DFT results

Sc3Te4 (No. 55), iodine atom occupying a tellurium lattice site (4-fold site), 1 out of 16; OFR2 (remark: doubtful: it includes the strain energy of another functional's geometry); ΔE_sub 0.16 eV